Simulation summary

## a-SiO2 (4.1 OH/nm²), C atom (in C4H10AlO; bonded to 3 H and Al) of the adsorbed product of the step O-H* + AlMe2(OiPr) → O-AlMe(OiPr)* + CH4, coverage 0.69 × 10¹⁴ cm⁻²
HSE06 ΔSCF on r2SCAN+rVV10 geometries results
remark: its lab check passed, but had no case like this; one small patch, and a learned potential made the glass; the surface is metastable, as it has a lower form; the product may have lower forms
C 1s BE (vs. E_vac of the adsorbate-free surface, one-point calibration to experiment): 289.16 eV

## bare Mo(110) slab, C atom (bonded to H, 2 C and Hf, and to Mo of the surface) of intact adsorbed Hf(MeCp)2Me(OMe), coverage 0.65 × 10¹⁴ cm⁻²
r2SCAN ΔSCF on r2SCAN+rVV10 geometries results
remark: its lab check passed, but had no case like this; partly dissociated, with a bond stretched by over 18%; at best metastable, as a reacted form is lower
E_B(C 1s) (E_F = 0, calibrated to one experimental line): 284.74 eV